Simulation summary

Q: What does PBEsol ΔSCF on r2SCAN+rVV10 geometries give for a Br atom (bonded to Hf; Br-Hf 2.50 Å; one of 2 alike) of intact adsorbed HfBr4 on amorphous SiO2 terminated with 2.1 OSiMe3 and 2.1 OH per nm² (surface concentration Γ = 0.69 nm⁻²) (remark: not checked against measurements; one small patch, and a learned potential made the glass; the surface is metastable, as it has a lower form)?
A: The Br 3d5/2 binding energy minus that of Br bonded to Hf in gaseous HfBr4 is -2.43 eV.